DFT results

compound  theory  calculated electronic band gap [eV]
L1₂-ordered Pt3Ag  HSE  0.00